According to HISS, a N–vacancy defect pair (N_O–V_O) in m-hafnium dioxide (O sites: CN = 3 to Hf, d_avg = 2.08 Å, and CN = 3 to Hf, d_avg = 2.08 Å, M = 0 μB (q = +3), 1 μB (q = +2), metastable at q = +3) (remark: a lower electronic state was found; one charge is never the lowest (negative U); the carrier changes its orbital on the way; one vibration describes it poorly; the host also self-traps holes; such barriers missed their lab check, and real ones can be far lower) has a ΔEb for hole capture, q = +2 (classical, from potential energy curves along the configuration coordinate) of 0.23 eV and an Eb (Marcus), hole capture, q = +2 of 0.17 eV.

At the HSE06 on r2SCAN geometries level, an H atom (neighbours Ga at 1.58 Å (which has 3 O), In at 2.23 Å (4 O); nearest O at 2.29 and 2.47 Å) at an O vacancy with one H 3.0 Å away (charge 0; as H on metal; the missing O was bonded to 2 In, 1 Ga and 1 Zn; the metals nearest to the vacant site are In at 2.0 Å, In at 2.1 Å, In at 2.5 Å, Zn at 2.6 Å and Ga at 3.2 Å) in amorphous phase of In-Ga-Zn-O with 3:1:1 cation stoichiometry (remark: not checked against measurements; a learned potential made the glass; this form is never the stable one in HSE06) shows a ¹H isotropic hyperfine parameter a of 42.5 MHz, a ¹H HFCC (smallest-magnitude principal component) of 40.6 MHz, an A_mid(¹H) (hyperfine principal value of intermediate magnitude) of 42.3 MHz and a ¹H hyperfine coupling tensor principal component (largest in magnitude) of 44.8 MHz.

At the B3LYP-D4/C-PCM level, the second transition state in the aqueous cleavage of the Zn-O bond of Zn(OH)(H2O)2-OIn(OH)2(H2O) (a cluster model of an oxide of In, Ga, Zn or Sn, such as IGZO or ITO) by HF with H3O⁺ (3 further explicit waters, etchant at 1 mol/L, its parts already together, a path on which the metal first binds the new group; at this point: Zn-O breaks) shows a Zn–O distance to the leaving group of 2.875 Å and an unsigned wavenumber of the imaginary mode of 72 cm⁻¹.

According to optB88-vdW//rev-vdW-DF2, CH3OH* → CH2OH* + H* on Ir(211) with 1.6 hfac ligands per nm² preadsorbed (1.82 nm² cell, hfac: hexafluoroacetylacetonate) (remark: the same calculation in rev-vdW-DF2 missed its lab check on clean surfaces' barriers) has an intrinsic activation energy of the surface step, from the adsorbed reactant of 0.69 eV and a reverse barrier height, Eb,rev, from products at infinite separation on the surface of 1.08 eV.